Simulation summary

1. cubic CaSiO3 perovskite (Pm-3m), -4.5% uniaxial strain along [001], other dimensions held: TASK theoretical smallest direct gap 7.410 eV